Simulation summary

We ran r2SCAN+rVV10 on one adsorbed B atom on an Os(0001) substrate (remark: not checked against measurements) and found that its energy of adsorption from the free atom (negative for stable adsorption) is -6.661 eV.